Computed values

crystal, symmetry, system, method, remark, calculated band gap [eV], lab value
TiIr2In, P4/mmm, -, HISS+SOC, -, 0.00, -
Nb4InGeN2, P-6m2, -, GGA-PBEsol, -, 0.00, -
MgTe, R3m, at 1.5 GPa, mBJ, -, 3.69, MgTe (phase not stated) at ambient pressure: band gap = 3.49 eV
Ti3VW2Rh3Ga3, Imm2, -, HISS, not the ground state, 0.00, -
Sc2RuIr, Fm-3m, on the lattice of Sc2RuCo, HSE, -, 0.00, -
monoclinic NiP2, -, +3% biaxial strain in the (010) plane, r²SCAN, -, 0.54, "unstrained NiP2 (C2/c): optical gap = 0.73 eV (300 K, direct)"
Zr2CAs, P63/mmc, on the lattice of Ti2CAs, LDA, -, 0.00, -
SrMg2In, F-43m, -, vdW-DF3-opt2, -, 0.00, -
BaIn2Ga2, I4/mmm, +3.6% biaxial strain in the (110) plane, HSE, -, 0.00, -
h-BN-type MgO, -, at 8 GPa, HSE, -, 5.37, MgO (Fm-3m) at ambient pressure: band gap = 7.8 eV (direct)
La2Pd2O5, P42/m, -, HSE, -, 2.87, -
KInO2, P-3m1, -, WC, -, 2.24, -
Cd5SSeTe3, R3m, on the lattice of Hg5SSeTe3, HISS, -, 1.34, -
RbAgH2I4, I222, -, HISS, -, 4.37, -
Pd3Mg, R-3m, -, AM05, -, 0.00, -
half-Heusler MgPtSb, -, -, sX-LDA, -, 0.00, -
Ge3S5Se, Cm, -, HSE, -, 0.96, -
LaAlTa2O8, Cmmm, -, PBEsol0, -, 4.99, -
Nb2S, P4/nmm, -, HSEsol, -, 0.00, -
Y3ZnCu2, P4/mmm, -, HSE12, -, 0.00, -
2H-SnS2, P-3m1, +2.4% shear strain between [0001] and [11-20], HSE06+D3(BJ), -, 2.32, SnS2 (P-3m1): band gap = 2.2 eV (n-type)
Cd4TaNbN6, C2, -, HISS, -, 2.58, -
HfNb2Mo3, Amm2, on the lattice of TiNb2Mo3, HSE12s, -, 0.00, -
delafossite CuAlO2, R-3m, "-3% biaxial strain in the (11-20) plane, other dimensions held", GGA-PBEsol, -, 2.32, -